First-principles data

rev-vdW-DF2 gives Rh(acac)(CO)2 adsorbed on Rh(111) precovered with 23.5 B per nm² (1.57 nm² cell, acac: acetylacetonate) (remark: the surface itself rearranges; the layer has a lower arrangement that the search missed; the search may have missed a lower arrangement of the layer) a d_min(Rh–B), adsorbate Rh to surface B of 2.18 Å, a d_min(C–B), adsorbate C to surface B of 1.55 Å, a d_min(O–B), adsorbate O to surface B of 1.39 Å, a r_max(C–C), adsorbate-internal bonds of 1.54 Å, a longest Rh–O bond in the adsorbed species of 2.21 Å and a longest C–O bond in the adsorbed species of 1.50 Å.